Computed values

According to DD-PBE0 on HSE06 geometries, F on O's site next to Y on Hf's site in monoclinic HfO2 (space group P21/c) (charge -1, spin 1/2, on the O site with 3 Hf at a mean 2.08 Å, about C1 symmetry, nucleus: Hf with 7 O at 2.07 to 2.25 Å, 3.19 Å from the atom with the most spin) (remark: hardly checked against measurements for such a metal; the orbital term is left out, and may be large; the isotropic part lacks core polarization) has a ¹⁷⁷Hf Fermi contact hyperfine interaction of -17.6 MHz and a ¹⁷⁷Hf dipolar HFC A<sub>dip</sub> (A∥ = A<sub>iso</sub> + 2A_dip) of 6.15 MHz.